Calculations on O bound to the Al vacancy in Ru₂Al₃ (space group I4/mmm) (the lowest of the inequivalent Al sites, O next to 4 Al and 1 Ru, one Ru atom moved from its own site to a site of Al) with DFT-r2SCAN yield a shortest O-Al distance of 1.80 Å, a shortest O-Ru distance of 2.26 Å and a distance of O from the nearest ideal Ru site (a vacated one) of 1.34 Å.

Calculations on a pair of substitutional magnesium (replacing aluminum) and interstitial oxygen atoms in Al (space group Fm3̄m) (108-site supercell, pair separation 4.39 Å, 1 common host neighbor, O coordinated by 4 Al) with DFT-r2SCAN yield a shortest O-Al distance of 1.87 Å.